Computed values

LaH2Br (R-3m) / rVV10 / lowest q = 0 optical phonon frequency ν_opt (minus sign if imaginary) 42.78 1/cm